## the second transition state in the aqueous cleavage of the Si-N bond of Si(NH2)(OH)2-NHSiH3 (a cluster model of silicon nitride) by H3PO4 with H3O⁺, 3 further explicit waters, etchant at 1 mol/L, its parts already together, associative path; at this point: H transfer
ωB97M-V/SMD//B3LYP-D4 results
Si-N Wiberg bond order (bond to the leaving group): 0.63
central Si atomic charge (IAO): 1.83 e
IAO partial charge of the leaving nitrogen atom: -1.08 e

## the first intermediate in the aqueous cleavage of the Si-N bond of Si(NHSiH3)2(OH)-NHSiH3 (a cluster model of silicon nitride) by F⁻ with NH4⁺, 3 further explicit waters, etchant at 1 mol/L, its parts already together, associative path; at this point: adduct
ωB97M-V/SMD//B3LYP-D4 results
Si-N Wiberg bond order (bond to the leaving group): 0.69
central Si atomic charge (IAO): 1.75 e
IAO partial charge of the leaving nitrogen atom: -1.16 e
Wiberg bond order of the new Si–F bond: 0.39

## TS3 (aq.) of F⁻ etching of the Si-N bond in cluster SiF3-NHSiH3 modelling Si3N4, 2 further explicit waters, etchant at 1 mol/L, associative path; at this point: 2 H transfers
ωB97M-V/SMD//B3LYP-D4 results
Si-N Wiberg bond order (bond to the leaving group): 0.52
central Si atomic charge (IAO): 1.96 e
IAO partial charge of the leaving nitrogen atom: -1.06 e

## the third transition state in the aqueous cleavage of the Si-N bond of SiH(OH)2-NHSiH3 (a cluster model of silicon nitride) by water (helped by NH3), 3 further explicit waters, etchant at 1 mol/L, associative path; at this point: Si-N breaks
ωB97M-V/SMD//B3LYP-D4 results
Si-N Wiberg bond order (bond to the leaving group): 0.21
central Si atomic charge (IAO): 1.63 e
IAO partial charge of the leaving nitrogen atom: -0.97 e

## TS2 of aqueous HF/HCl etching of the Si-N bond in Si(OH)3-NHSi(OH)3, a silicon nitride cluster, 3 further explicit waters, etchant at 1 mol/L, its parts already together, associative path; at this point: Si-N breaks
ωB97M-V/SMD//B3LYP-D4 results
Si-N Wiberg bond order (bond to the leaving group): 0.22
central Si atomic charge (IAO): 1.94 e
IAO partial charge of the leaving nitrogen atom: -1.01 e

## intermediate in the aqueous cleavage of the Si-N bond of Si(CH3)3-NHSiH3 (a cluster model of SiCN) by two HF, 3 further explicit waters, etchant at 1 mol/L, its parts already together, associative path; at this point: adduct
ωB97M-V/SMD//B3LYP-D4 results
Si-N Wiberg bond order (bond to the leaving group): 0.27
central Si atomic charge (IAO): 1.52 e
IAO partial charge of the leaving nitrogen atom: -0.96 e
Wiberg bond order of the new Si–F bond: 0.42

## the fifth intermediate in the aqueous cleavage of the Si-N bond of SiF2-NH in the ring SiF2NH(SiH2NH)3 (a cluster model of silicon nitride) by water (helped by H3PO4), 3 further explicit waters, etchant at 1 mol/L, associative path; at this point: adduct
ωB97M-V/SMD//B3LYP-D4 results
Si-N Wiberg bond order (bond to the leaving group): 0.46
central Si atomic charge (IAO): 1.85 e
IAO partial charge of the leaving nitrogen atom: -0.94 e

## the third transition state in the aqueous cleavage of the Si-N bond of Si(NH2)F2-N(SiH3)2 (a cluster model of silicon nitride) by H2PO4⁻, 3 further explicit waters, etchant at 1 mol/L, associative path; at this point: Si-O forms
ωB97M-V/SMD//B3LYP-D4 results
Si-N Wiberg bond order (bond to the leaving group): 0.72
central Si atomic charge (IAO): 1.89 e
IAO partial charge of the leaving nitrogen atom: -1.33 e
Wiberg bond order of the Si–O bond being formed: 0.05

## transition state 3 for aqueous-phase rupture of the Si–N bond by HF2⁻ in a Si(OH)3-NHSiH3 cluster representing silicon nitride, no further explicit waters, etchant at 1 mol/L, associative path; at this point: Si-N breaks
ωB97M-V/SMD//B3LYP-D4 results
Si-N Wiberg bond order (bond to the leaving group): 0.10
central Si atomic charge (IAO): 1.96 e
IAO partial charge of the leaving nitrogen atom: -1.02 e

## transition state of the second step of aqueous silicon–nitrogen bond cleavage by HF in the silicon nitride model compound Si(NH2)2(OH)–NHSiH3, 4 further explicit waters, etchant at 1 mol/L, associative path; at this point: H transfer
ωB97M-V/SMD//B3LYP-D4 results
Si-N Wiberg bond order (bond to the leaving group): 0.55
central Si atomic charge (IAO): 1.82 e
IAO partial charge of the leaving nitrogen atom: -1.04 e